Computed values

Crystal & Symmetry & Case & Functional & Remark & Result & expt. \\
\hline
NiAs-type magnesium selenide & - & - & r2SCAN meta-GGA & - & calculated bandgap energy 3.1 eV & MgSe (zinc blende, F-43m): band gap 4.05 eV (300 K) \\
MnMgTe$_2$ & P$\bar{3}$m1 & - & PET-OMat-S (machine-learned potential) & not the ground state & elastic modulus C$_{44}$ 17.52 GPa; ν$_{VRH}$ 0.312; longitudinal sound velocity v$_l$ (polycrystalline) 3.707 km/s; speed of sound (shear waves, polycrystal) 1.936 km/s; Debye temperature (elastic) 218.3 K & - \\
La2TiGaO6 & P4/mmm & at 15 GPa & DFT (PBEsol) & - & magnetization M 0.1 μ_B/atom & - \\
NiRu$_3$ & P$\bar{6}$m2 & +2% equibiaxial strain in (0001) & DFT (PBE) & - & a 2.751 Å; c-axis lattice parameter 8.282 Å; calculated density 11.07 g/cc; mean nearest-neighbour (NN) spacing 2.601 Å; distance from nickel to the closest atom in its first coordination shell 2.593 Å; longest Ni bond length in the first coordination shell 2.751 Å & - \\
half-Heusler BiNiMg & F$\bar{4}$3m & under 2 GPa pressure & DFT-LDA & - & calculated bandgap energy 0.0 eV & - \\
Ta2S5 & Cmmm & at 1.5 GPa & r2SCAN meta-GGA & - & DOS within ~0.2 eV of E$_F$ 0.479 states/eV per atom & - \\
Cu$_4$Au$_3$ & Imm2 & +2% equibiaxial strain in (001) & DFT (PBE) & - & DOS within ~0.2 eV of E$_F$ 0.286 states/eV per atom & - \\
β-Mn2V2O7 & C2/m & - & r2SCAN meta-GGA & - & calculated k-mesh bandgap (can be wider than the actual bandgap, values under 0.1 eV given as 0) 0.75 eV & - \\